Simulation summary

Crystal, Space group, System, Method, Result, experimental value
CuAlSnSe4, I-4, "S substituting for Se, 1 in 20", HSE06, computed widest gap near the Fermi level 1.802 eV; computed gap between filled and empty levels 1.802 eV, undoped CuAlSnSe4 (tetragonal): band gap = 1.9 eV
LaInOSe2, P4/nmm, "(100) surface, 8.2 Å film", r²SCAN, electron affinity 3.05 eV, -
zinc-blende CdS, F-43m, -, r2SCAN+D3(BJ), computed widest gap near the Fermi level 1.543 eV; computed gap between filled and empty levels 1.543 eV, "band gap = 2.4 eV (zincblende, 300 K, direct)"
Mg6RhIn2, P31m, "neutral In vacancy, 54-atom cell", r²SCAN, mean outward shift of the defect site's first shell of neighbours -0.017 Å; largest shift of a host atom 0.176 Å, -